[HSE06 hybrid DFT] Cs2MnF6 (space group P-3m1): largest on-site spin moment = 2.896 μ_B, optical transition energy (median) = 14.99 eV
[HSE06 hybrid DFT] CrSCl (space group P3m1), at 2 GPa: theoretical bandgap = 2.76 eV
[r2SCAN meta-GGA] TaF3Cl (space group Pm-3m), fixed VF3Cl cell: average nearest-neighbor distance = 2.138 Å, average of the 6 shortest interatomic distances from the Ta site = 1.975 Å
[r2SCAN meta-GGA] Zn3N2 (space group Fmmm), -1.2% strain applied along the [001] axis: average DOS within approximately ±0.2 eV of the Fermi level = 0.056 states/eV per atom, strain energy Es = 1.545 meV/atom, tension-positive uniaxial stress = -3.648 GPa
[HISS] ZrCrAs (space group Pnma): volume per atom = 17.2 Å3/atom
[r2SCAN meta-GGA] Sn5Pb3Si2 (space group Imm2), under biaxial strain of -4.5% in the (010) plane: lattice parameter a = 4.317 Å, b-axis length = 4.764 Å, c = 31.22 Å, mass density = 6.575 g/cm³, average nearest-neighbor distance = 2.707 Å, minimum distance from Si to its nearest neighbors = 2.601 Å
[DFT (PBEsol)] Mg6Rh2Pt (space group P-3m1), under biaxial strain of -1% in the (0001) plane: R at 589 nm = 54.28 %, 589 nm refractive index = 2.363, Im(ñ) at 589 nm = 3.060, 193 nm refractive index = 0.939, Im(ñ) at 193 nm = 1.583
[DFT (PBEsol)] Zn4SiGe3O12 (space group Cm), under biaxial strain of +1% in the (010) plane: theoretical minimum direct band gap = 2.581 eV
[DFT-LDA] Ag3Cu2NiSb2 (space group R3m): ΔEf = 0.15 eV atom⁻¹
[EAM (force field)] Ta2W3Co4 (space group P-3m1): incompressibility = 200 GPa
[DFT (PBEsol)] Y2ScGaN4 (space group Cmmm): electron effective mass = 0.22 m_e
[r2SCAN meta-GGA] Zn2SeTe (space group R3m), R3m configuration, 12% heteroatomic pairs: E − E(R3m order, 25% unlike pairs) = -0.786 meV/atom